Simulation summary

Calculations on InGa6As3Sb4 (space group #160) (-3% biaxial strain parallel to (0001)) with r2SCAN-L yield a computed band-gap energy of 0.0 eV. Calculations on Nb4TiC3 (space group #194) (P = 8 GPa) with DFT (r2SCAN) yield an electronic DOS in a window of about ±0.4 eV centered on the Fermi energy of 0.613 states/eV per atom. Calculations on HfSn3O8 (space group #89) with DD-PBE0+SOC yield a photon energy at which the absorption coefficient reaches 10 μm⁻¹ of 4.848 eV, a 589 nm reflectivity of 12.02 %, a RI at 589 nm of 2.062, an extinction coefficient k at 589 nm of 0.000, a RI at 193 nm of 2.445 and an extinction coefficient k at 193 nm of 0.483. Calculations on Nb2Ti3Mo4 (space group #164) with SevenNet-l3i5 (machine-learned potential) yield a B0 of 168 GPa. With DFT (LDA), we obtain for C6H5NO3 (space group #11) (P = 4 GPa) an orientationally averaged effective hole mass (harmonic average) of 1.727 m₀. With r2SCAN0, we obtain for CBr2O4 (space group Pna21) a computed Eg^dir of 4.403 eV. Calculations on Fe6TlSn (space group #123) (cell parameters taken from Fe6AlSn) with DFT (PBEsol) yield a total magnetic moment per atom of 1.5 μ_B/atom. Calculations on Ti2FeAuCo2Al2 (space group #115) (-0.75% biaxial strain parallel to (001)) with DFT (PBEsol) yield a lattice parameter along the a axis of 3.980 Å, a unit-cell parameter c of 6.522 Å, a calculated density of 8.364 g/cm³, an average nearest-neighbor distance of 2.521 Å, a distance from aluminum to the closest atom in its first coordination shell of 2.511 Å and a distance from aluminum to the furthest atom in its first coordination sphere of 2.989 Å.